Calculated properties

Compound & Space group & experiment & Functional & Compression modulus [GPa] \\
\hline
C2 W3 & P6_3/mmc, no. 194 & - & DFT (r2SCAN) & 361 \\
O24 Sn1 Ti11 & P-31m, no. 162 & - & DFT (r2SCAN) & 215 \\
Ge3 La2 Th2 & I2_13, no. 199 & - & DFT (r2SCAN) & 70 \\
O4 Pb1 Si1 & I4_1/amd, no. 141 & - & DFT (r2SCAN) & 165 \\
K4Na4Tl3InAl4F24 & P-43m & - & r2SCAN+rVV10 & 58 \\
Cu1 Nb2 O9 Sr3 & C2/m, no. 12 & - & r2SCAN+U+rVV10 & 154 \\
ordered K0.5Na0.5BTeO5 & Pna2_1, no. 33 & - & DFT (r2SCAN) & 115 \\
Ni1 O8 Rh3 Sb1 & R-3m, no. 166 & - & r2SCAN+U & 108 \\
Bi2 Mg1 O5 & Pbca, no. 61 & - & DFT (r2SCAN) & 104 \\
C2 Ta1 W1 & P6_3/mmc, no. 194 & - & DFT (r2SCAN) & 363 \\
Ca1 Cl1 N1 Sr1 & R3m, no. 160 & - & r2SCAN+rVV10 & 61 \\
Al2 Ni3 Te1 & R-3m, no. 166 & - & DFT (r2SCAN) & 138 \\
Nb4 O5 & Cmmm, no. 65 & - & DFT (r2SCAN) & 229 \\
V2CH2 & P-3m1 & - & DFT (r2SCAN) & 227 \\
Bi6 Fe1 Ge4 Te18 Tl1 & P-3m1, no. 164 & - & r2SCAN+rVV10 & 18 \\
Pd1 Ta6 Te1 & Cmcm, no. 63 & - & DFT (r2SCAN) & 141 \\
Be2 Po1 Te1 & P-4m2, no. 115 & - & DFT (r2SCAN) & 55 \\
Ge1 S1 & Ama2, no. 40 & Ge1 S1 (alpha-SnS type, Pnma): bulk modulus 40.7 GPa & r2SCAN+rVV10 & 25 \\
Mn2 N3 Si1 & Cmc2_1, no. 36 & - & DFT (r2SCAN) & 166 \\
Eu1 N2 Si1 & P2_1/c, no. 14 & - & DFT (r2SCAN) & 112 \\
Na3 Se4 V1 & Pna2_1, no. 33 & - & r2SCAN+rVV10 & 24 \\
As3 Cu2 Sc1 Zr1 & R3m, no. 160 & - & DFT (r2SCAN) & 108 \\
Fe1 O4 V2 & Fd-3m, no. 227 & - & r2SCAN+U & 183 \\
Sc4NbC4Br & R-3m & - & DFT (r2SCAN) & 142 \\